According to WC, Cu2HgPbS4 in I-42m, tetragonal (+2% (001) biaxial strain) has a density of states within about 0.2 eV of the Fermi level of 0.293 states/eV per atom, an energy relative to the unstrained cell of 2.927 meV/atom and a mean in-plane stress, positive in tension of 1.036 GPa.